{"compound": "monoclinic Mg4AuCu2Ga", "space_group": "C2/m, No. 12", "method": "DFT-HSE06", "electronic density of states near the Fermi level (within about 0.4 eV) [states/eV per atom]": 0.252}